With r2SCAN+rVV10 with HSE06 band edges, we obtain for Fe in an interstitial position (Fe$_{i}$) in hexagonal BN (remark: a lower state may be missing; such peaks were too low in GaN) an emission peak if radiative (hole capture at charge 0) of 2.61 eV. Calculations on a W-for-Hf substitution (W$_{Hf}$) in HfZrO$_{4}$ (P-1) (alloy with ordered site occupancies) with r2SCAN with HSE06 band edges (remark: such peaks were too low in GaN) yield an emission peak if radiative (hole capture at charge +1) of 2.10 eV. With r2SCAN with HSE06 band edges, we obtain for a Co-for-Al substitution (Co$_{Al}$) in alpha-AlF$_{3}$ (R-3c) (remark: such peaks were too low in GaN; this method missed its lab check on levels) an emission peak if radiative (electron capture at charge 0) of 3.94 eV. With r2SCAN+rVV10 with HSE06 band edges, we obtain for Ni in an interstitial position (Ni$_{i}$) in zinc blende ZnTe (remark: a lower state may be missing; such peaks were too low in GaN) an emission peak if radiative (electron capture at charge +1) of 1.44 eV.